According to DFT (r2SCAN), Y$_2$RuO$_5$ (P4$_2$/m) has a ρ$_{calc}$ of 5.58 g/cm3, a decomposition energy ΔE$_d$ (compound minus competing phases) of 71 meV atom⁻¹ and a cohesive energy of 6.43 eV atom⁻¹.
According to DFT (r2SCAN), MoN (P21212) (no spin) has a ρ$_{calc}$ of 8.25 g/cm3, a cohesive energy of 5.65 eV atom⁻¹ and a density of states at the Fermi energy of 0.333 per eV per atom. In experiments on MoN (phase not stated), the density is 9180 kg/m³.